First-principles data

AsBeLi (#129) by PBEsol -> theoretical minimum direct band gap 1.263 eV
Co3Fe (#221), (111)-oriented surface, 8.0 Å thick layer by PET-OMat-S (machine-learned potential) -> surface energy σ 2.15 J/m2
As2GaIn2Sb (#156), Si substituting for As (SiAs) (next to 4 In), on 1 of 8 sublattice sites by LDA -> energy of substitution 1.05 eV
ScIn3Al2N6 (P3m1) by PBE -> theoretical max. energy gap near EF 0.836 eV, theoretical HOMO-LUMO gap 0.836 eV
1T'-molybdenum(IV) telluride, sheet, 3L by PBE+D3(BJ) -> mean NN distance 2.731 Å, out-of-plane distance between the outermost atoms 17.44 Å, average layer spacing d_avg 6.662 Å
rubidium tetrachloroplatinate(II) (#123), Bi substituting for Pt (BiPt), on 1 of 4 sublattice sites by PBE -> total spin moment ms of the cell 1 μB, largest local spin magnetic moment μ_spin 0.297 μB
ordered BiSbSe0.5Te2.5 (#160) by LDA -> theoretical HOMO-LUMO gap 0.175 eV
ordered BiSbS0.5Te2.5 (#6) by PBE+D3 (remark: doubtful: the gap is so narrow that the bands may be inverted) -> average electron effective mass 0.21 m_e